DFT results

Task: estimate the HSE06 result for a (010) slab of thallium indium iodide Tl4InI5 (slab thickness of about 10 Å).
Answer: ionization potential (IP) 5.22 eV

Task: estimate the PBEsol result for the (11-20) face of trigonal magnesium cadmium zinc selenide Mg2CdZnSe4 (space group P3m1) (8.3 Å slab).
Answer: ionization potential (IP) 5.96 eV